Calculated properties

| Crystal | Symmetry | Case | Method | Calculated widest gap near the Fermi level [eV] | Calculated gap between filled and empty levels [eV] | Net spin moment of the cell [μB] | Largest spin moment on one atom [μB] |
|---|---|---|---|---|---|---|---|
| Mg2V2O7 | C2/m | neutral O vacancy (2-fold site), 33-atom cell | DD-RSH-CAM | 5.598 | 5.598 | 2 | 0.806 |